First-principles data

Calculations on a Be atom occupying a C lattice site (BeC) in zinc-blende SiC (charge q = 0, 2S = 2) with HSE06 (partly with r2SCAN force constants) + T-matrix and Boltzmann transport (remark: the same calculation in r2SCAN missed its lab check; leaves out scattering by the defect's spin or reorientation; may not be converged in the phonon mesh; from a small supercell, whose images affect the defect strongly) yield a lattice thermal conductivity at 300 K (1e17 defects/cm³) of 537 W/(m K), a lattice thermal conductivity at 300 K (1e18 defects/cm³) of 504 W/(m K), a lattice thermal conductivity at 300 K (1e19 defects/cm³) of 368 W/(m K) and a lattice thermal conductivity at 300 K (1e20 defects/cm³) of 177 W/(m K). Calculations on a C atom occupying a Si lattice site (CSi) in β-Si$_{3}$N$_{4}$ (charge state -2, off-center C, free-carrier scattering neglected, defect concentration 1×10²⁰ cm⁻³, directionally averaged) with PBEsol (partly with r2SCAN force constants) + T-matrix and Boltzmann transport (remark: the same calculation in r2SCAN missed its lab check on dopants that give free carriers; the defect's scattering is probably a little low; this method makes the pure crystal's conductivity far too high) yield a lattice thermal conductivity at 300 K (free paths limited by boundaries to 20 nm) of 16.9 W/(m K), a lattice thermal conductivity at 300 K (free paths limited by boundaries to 100 nm) of 33.3 W/(m K) and a lattice thermal conductivity at 300 K (free paths limited by boundaries to 1000 nm) of 61.7 W/(m K). With PBEsol (partly with r2SCAN force constants) + T-matrix and Boltzmann transport, we obtain for a C interstitial (C$_\text{i}$) in cubic BAs [F-43m, cubic] (1 × 10²⁰ cm⁻³ defects in the +1 charge state, 1 unpaired electron each, excluding scattering by free carriers) (remark: the same calculation in r2SCAN missed its lab check on dopants that give free carriers; leaves out scattering by the defect's spin or reorientation; from a small supercell, whose images affect the defect strongly) a lattice thermal conductivity at 300 K (free paths limited by boundaries to 20 nm) of 18.4 W/(m K), a lattice thermal conductivity at 300 K (free paths limited by boundaries to 100 nm) of 48.3 W/(m K) and a lattice thermal conductivity at 300 K (free paths limited by boundaries to 1000 nm) of 89.6 W/(m K). With r2SCAN + T-matrix and Boltzmann transport, we obtain for As on Ga's site in α-Ga2O3 [R-3c] (neutral, 1e20 defects/cm³) (remark: this method missed its lab check; may not be converged in the phonon mesh) a lattice thermal conductivity at 300 K (perpendicular to c) of 13.6 W/(m K) and a lattice thermal conductivity at 300 K (along c) of 14.9 W/(m K). With HSE06 (partly with r2SCAN force constants) + T-matrix and Boltzmann transport, we obtain for a C atom occupying an O lattice site (CO) in bixbyite In$_{2}$O$_{3}$ (charge state +4, C relaxed off-center, resembling an interstitial–vacancy pair, free-carrier scattering neglected) (remark: the same calculation in r2SCAN missed its lab check on dopants that give free carriers; the defect's scattering is probably a little low; the change in the bonds probably reaches beyond the atoms calculated; rough, as an atom is too loosely held to be harmonic) a lattice thermal conductivity at 300 K (1e17 defects/cm³) of 12.7 W/(m K), a lattice thermal conductivity at 300 K (1e18 defects/cm³) of 12.7 W/(m K), a lattice thermal conductivity at 300 K (1e19 defects/cm³) of 11.9 W/(m K) and a lattice thermal conductivity at 300 K (1e20 defects/cm³) of 8.63 W/(m K). Calculations on a Ta atom occupying a Si lattice site (TaSi) in zinc-blende Ge$_{0.5}$Si$_{0.5}$ (ordered structure, charge state +1, off-center Ta resembling an interstitial–vacancy pair, free-carrier scattering neglected, defect concentration 1 × 10²⁰ cm⁻³) with PBEsol (partly with r2SCAN force constants) + T-matrix and Boltzmann transport (remark: the same calculation in r2SCAN missed its lab check on dopants that give free carriers; from a small supercell, whose images affect the defect strongly; the real, disordered material conducts heat much less well; the force constants are rough) yield a lattice thermal conductivity at 300 K (with only the defect's mass change) of 41.4 W/(m K) and a lattice thermal conductivity at 300 K (with only the defect's force-constant change) of 29.9 W/(m K). With HSE06 (partly with r2SCAN force constants) + T-matrix and Boltzmann transport, we obtain for a Mg atom occupying a B lattice site (MgB) in c-BN (N$_{defect}$ = 1e20 cm^-3, charge state -1, free-carrier scattering omitted) (remark: the same calculation in r2SCAN missed its lab check on dopants that give free carriers; the defect's scattering is probably a little low) a lattice thermal conductivity at 300 K (free paths limited by boundaries to 20 nm) of 56.6 W/(m K), a lattice thermal conductivity at 300 K (free paths limited by boundaries to 100 nm) of 135 W/(m K) and a lattice thermal conductivity at 300 K (free paths limited by boundaries to 1000 nm) of 246 W/(m K). With r2SCAN + T-matrix and Boltzmann transport, we obtain for a substitutional Nb dopant (NbC) in C [Fd-3m, cubic] (q = +1, Nb relaxed off-site, no electron–phonon scattering) (remark: this method missed its lab check on dopants that give free carriers; rough, as it's largely extrapolated to long waves) a lattice thermal conductivity at 300 K (1e21 defects/cm³) of 121 W/(m K). Calculations on a C atom occupying a Ga lattice site (CGa) in GaAs (charge 0, 1 unpaired e⁻, defect conc. 1E20/cm³) with r2SCAN + T-matrix and Boltzmann transport (remark: this method missed its lab check; leaves out scattering by the defect's spin or reorientation; the change in the bonds probably reaches beyond the atoms calculated) yield a lattice thermal conductivity at 300 K (with only the defect's mass change) of 35.3 W/(m K) and a lattice thermal conductivity at 300 K (with only the defect's force-constant change) of 27.6 W/(m K). With HSE06 (partly with r2SCAN force constants) + T-matrix and Boltzmann transport, we obtain for Ti on In's site in ZnInGaO4 [R3m] (ordered model, charge +1, no free-carrier scattering, averaged over directions) (remark: the same calculation in r2SCAN missed its lab check on dopants that give free carriers; the defect's scattering is probably a little low; the change in the bonds probably reaches beyond the atoms calculated; the real, disordered material conducts heat much less well) a lattice thermal conductivity at 300 K (1e17 defects/cm³) of 25.4 W/(m K), a lattice thermal conductivity at 300 K (1e18 defects/cm³) of 25.4 W/(m K), a lattice thermal conductivity at 300 K (1e19 defects/cm³) of 25.0 W/(m K), a lattice thermal conductivity at 300 K (1e20 defects/cm³) of 22.4 W/(m K) and a lattice thermal conductivity at 300 K (1e21 defects/cm³) of 15.3 W/(m K). With r2SCAN + T-matrix and Boltzmann transport, we obtain for a C atom occupying a P lattice site (CP) in GaP (N$_{defect}$ = 1e20 cm^-3, charge state -1, free-carrier scattering omitted) (remark: this method missed its lab check on dopants that give free carriers; the defect's scattering is probably a little low) a lattice thermal conductivity at 300 K (free paths limited by boundaries to 20 nm) of 7.05 W/(m K), a lattice thermal conductivity at 300 K (free paths limited by boundaries to 100 nm) of 17.9 W/(m K) and a lattice thermal conductivity at 300 K (free paths limited by boundaries to 1000 nm) of 44.4 W/(m K). With HSE06 (partly with r2SCAN force constants) + T-matrix and Boltzmann transport, we obtain for Zr on In's site in zinc-blende InP [F-43m] (charge +1, no free-carrier scattering) (remark: the same calculation in r2SCAN missed its lab check on dopants that give free carriers; the defect's scattering is probably a little low) a lattice thermal conductivity at 300 K (1e17 defects/cm³) of 71.6 W/(m K), a lattice thermal conductivity at 300 K (1e18 defects/cm³) of 70.2 W/(m K), a lattice thermal conductivity at 300 K (1e19 defects/cm³) of 60.2 W/(m K), a lattice thermal conductivity at 300 K (1e20 defects/cm³) of 33.2 W/(m K) and a lattice thermal conductivity at 300 K (1e21 defects/cm³) of 13.9 W/(m K). Calculations on a Mg atom occupying an Al lattice site (MgAl) in AlAs (N$_{defect}$ = 1e20 cm^-3, charge state -1, free-carrier scattering omitted) with PBEsol (partly with r2SCAN force constants) + T-matrix and Boltzmann transport (remark: the same calculation in r2SCAN missed its lab check on dopants that give free carriers; the defect's scattering is probably a little low) yield a lattice thermal conductivity at 300 K (free paths limited by boundaries to 20 nm) of 6.61 W/(m K), a lattice thermal conductivity at 300 K (free paths limited by boundaries to 100 nm) of 14.5 W/(m K) and a lattice thermal conductivity at 300 K (free paths limited by boundaries to 1000 nm) of 28.8 W/(m K). Calculations on a Sb atom occupying a Sn lattice site (SbSn) in cassiterite (SnO$_{2}$) (+1 charge state, 1 × 10²⁰ defects per cm³, excluding scattering by free carriers, isotropic average) with r2SCAN + T-matrix and Boltzmann transport (remark: this method missed its lab check on dopants that give free carriers; the defect's scattering is probably a little low) yield a lattice thermal conductivity at 300 K (with only the defect's force-constant change) of 45.2 W/(m K). With HSE06 (partly with r2SCAN force constants) + T-matrix and Boltzmann transport, we obtain for a Nb atom occupying a Mg lattice site (NbMg) in MgO (N$_{defect}$ = 1e20 cm^-3, charge state +3, free-carrier scattering omitted) (remark: the same calculation in r2SCAN missed its lab check on dopants that give free carriers) a lattice thermal conductivity at 300 K (with only the defect's mass change) of 45.3 W/(m K). With PBEsol (partly with r2SCAN force constants) + T-matrix and Boltzmann transport, we obtain for a Te atom occupying a Sb lattice site (TeSb) in GaSb (defects of charge +1, ignoring scattering from mobile carriers) (remark: the same calculation in r2SCAN missed its lab check on dopants that give free carriers; the defect's scattering is probably a little low; the host's gap nearly or wholly closes in this functional) a lattice thermal conductivity at 300 K (1e17 defects/cm³) of 29.9 W/(m K), a lattice thermal conductivity at 300 K (1e18 defects/cm³) of 29.9 W/(m K), a lattice thermal conductivity at 300 K (1e19 defects/cm³) of 29.5 W/(m K), a lattice thermal conductivity at 300 K (1e20 defects/cm³) of 26.5 W/(m K) and a lattice thermal conductivity at 300 K (1e21 defects/cm³) of 16.3 W/(m K).